[r2SCAN+U] Sr₃Fe₂HfO₉ in P3̄m1, trigonal: sizes of spin moments (with spin-orbit coupling, Fe) = 3.49 μB, net spin moment (with spin-orbit coupling) = 8.00 μB per formula unit
[r2SCAN+U] TlNiInF₆ in P312, trigonal: site moments (Ni) = 1.75 μB
[r2SCAN+rVV10] Y3Ag3SnSe8 in R-3m, 119Sn Mössbauer spectrum: isomer shift against CaSnO3 or SnO2 (Sn) = 1.45 mm/s, quadrupole splitting (Sn) = 0.22 mm/s, field gradient Vzz (Sn) = -2.67 ×10²¹ V/m², field gradient's asymmetry (Sn) = 0.00
[DFT-r2SCAN] CaLa2Mg3 in P4/mmm: electrons per atom (filled shells, La 5d) = 2.8, band centre from the Fermi level (filled shells, La 5d) = -1.12 eV, electrons per atom (filled shells, La 4f) = 0.1, band centre from the Fermi level (filled shells, La 4f) = -0.62 eV